With SevenNet-0 (machine-learned potential), we obtain for K$_2$PtC$_2$ (#164) an average volume per atom of 25 Å³ per atom.
Calculations on ordered WS$_{1.75}$Se$_{0.25}$ (#8) with PBE+D3(BJ) yield an average volume per atom of 18 Å³ per atom.
Calculations on ordered Ta$_{0.75}$Nb$_{0.25}$Ru (#139) (under 16 GPa pressure) with GGA-PBE yield an average volume per atom of 15 Å³ per atom.
Calculations on PbIn (#166) with MACE-MPA-0 (machine-learned potential) yield an average volume per atom of 30 Å³ per atom.